Simulation summary

rhombohedral molybdenum disulfide, Ru-for-Mo substitution
functional: HSE06
zero phonon line (electron capture at charge +1): 1.02 eV
relaxation energy (electron capture at charge +1): 0.20 eV
mean phonon energy (electron capture at charge +1): 25 meV
lower bound on the Huang Rhys factor (electron capture at charge +1): 8.2
classical barrier to nonradiative capture (electron capture at charge +1): 0.82 eV
emission peak if radiative (electron capture at charge +1): 0.82 eV

amorphous In-Ga-Zn oxide (In:Ga:Zn = 1:1:2), O atom (bonded to 3 In and 1 Ga; 3.31 Å from the defect) at an O vacancy holding two H (charge +2; as one H on metal and a hydroxyl; the missing O was bonded to 3 In and 1 Zn; nearest metals Zn at 1.9 Å, In at 2.0 Å, In at 2.3 Å, In at 2.9 Å and Zn at 3.7 Å)
functional: HSE06 on r²SCAN geometries
remark: such values missed their lab check; a learned potential made the glass
quadrupole coupling C_Q of ¹⁷O: 2.16 MHz

bare Mo(110), reaction MoO2Cl2 → MoO2Cl* + Cl* at a full inhibitor layer of 1,3-dimethylimidazol-2-ylidene (bound by IMe → C5H7N2* + ½ H2; 2.6 per nm²), 1.54 nm² cell
functional: optB88-vdW//r²SCAN+rVV10
remark: not checked against measurements; the inhibitors move aside, over an unknown barrier
reaction energy (from the separated reactants to the adsorbed products): -3.24 eV

amorphous HfO2 with 6.7 F per nm², ligand transfer F* + SnCl4 → Cl* + SnFCl3, which hands Cl to a top Hf atom (originally bonded to 5 F and 1 O), 1.19 nm² cell
functional: transition-state theory on r²SCAN+rVV10
remark: this method missed its lab check on barriers; a higher saddle may lie on the way; a lower path may exist; one patch of a glass that a learned potential made; the barrier may be largely the molecule's release from another site; the products lie above the transition state; the surface is metastable, as it has a lower form
log10 of the rate of crossing the barrier in s⁻¹ (from the gas at 1 Torr, per free site, 250 °C): 3.6
log10 of the rate of crossing the barrier in s⁻¹ (from the gas at 1 Torr, per free site, 350 °C): 3.0
log10 of the rate constant of crossing the barrier in s⁻¹ (from the adsorbed state, 150 °C): 3.0
log10 of the rate constant of crossing the barrier in s⁻¹ (from the adsorbed state, 250 °C): 4.7
log10 of the rate constant of crossing the barrier in s⁻¹ (from the adsorbed state, 350 °C): 5.9

vanadium adatom on the aluminum-terminated (101) face of D022-type Al₃V, most stable termination, unreconstructed
functional: r2SCAN
remark: this method missed its lab check on pure metals' adatoms; its lowest form is V on Al's site plus Al adatom; uses lower magnetic states in which it wasn't relaxed; this ideal face wouldn't be stable in equilibrium
migration barrier (along [010]): 1.39 eV
activation energy of diffusion, formation plus migration (along [010], stoichiometric crystal at 300 °C): 1.64 eV
saddle-point energy relative to the unreconstructed defect (along [010]): 0.89 eV

gas-phase reaction SbH2Br → SbH + HBr
functional: transition-state theory on PBE0-D3(BJ)
remark: not checked against measurements; the products need a change of spin
log10 of the high-pressure rate constant in s⁻¹ (200 °C): -8.2
log10 of the high-pressure rate constant in s⁻¹ (300 °C): -4.3
log10 of the high-pressure rate constant in s⁻¹ (400 °C): -1.6

clean RuAl(110), O atom (in Cl3OW; bonded to W, and to Al of the surface) of reacted WOCl4 (split into Cl3OW (on Al and Ru) and Cl (on Al and Ru)), surface coverage 1.00 nm⁻²
functional: RPBE ΔSCF on r²SCAN+rVV10 geometries
remark: its lab check passed, but had no case like this; other products may be lower
core-level O 1s binding energy (from the Fermi level, calibrated to one measured line): 530.30 eV

amorphous InGaZnO₄ slab with an areal density of 6.9 OH per nm², etch step *Zn + *OH + HF(g) + H2O(g) → *Zn-F + H2O(g) + H2O(g) (HF turning OH into H2O, with H2O as the proton's relay, with its F going to Zn), surface area of 1.16 nm² per cell
functional: rev-vdW-DF2//r²SCAN+rVV10
remark: not checked against measurements; a better way to the gas may need less; one patch of a glass that a learned potential made; the surface is metastable, as it has a lower form
desorption energy of both gaseous products: 2.22 eV

C₂H₂* dissociation to 2 CH* on Rh(211)
functional: optB88-vdW//rev-vdW-DF2
remark: not checked against measurements
reaction energy (each species adsorbed separately): -0.16 eV

amorphous SiO2 with 4.1 OH per nm², band of the bend of SiH bonded to two Cl and O (mixed with the skeletal bend at SiH bonded to two Cl and O; the higher in wavenumber of 2 such; one mode per cell) at the reacting site after the step O-H* + SiHCl3 → O-SiHCl2* + HCl, 1.5 nm² cell
functional: r²SCAN+rVV10
remark: one small patch, and a learned potential made the glass; the product may have lower forms
share of the named motion in the band: 59 %

gas-phase dissociation AlH3(SMe2)⁻ (in loosely held pieces) → AlH2(SMe2) + H⁻
functional: ωB97M-V//ωB97X-D3(BJ)
remark: not checked against measurements
dissociation energy at 0 K: 3.37 eV

amorphous ZrSiO4, reaction Si-O + H2O → Si-OH + H-O of one molecule with one Si-O bond, at one 1.67 Å bond picked for a low transition state, with the attacked Si bonded to 4 O, and the leaving O to 1 Si and 2 Zr at angles of 98° and 105° to the bond, in the product
functional: r²SCAN+rVV10
remark: a learned potential made the glass
distance from the attacked Si to the leaving O: 2.83 Å
distance from the attacked Si to the molecule's O: 1.65 Å
distance from the molecule's O to the transferred H: 1.73 Å
distance from the leaving O to the transferred H: 0.98 Å